formula  symmetry  method  remark  relative energy vs. the P43212 polymorph [meV atom⁻¹]
R8 Ge  R-3  DFT (r2SCAN)  doubtful: it includes the strain energy of another functional's geometry  4.98
high quartz (silicon(IV) oxide)  -  DFT-PBEsol  -  0.96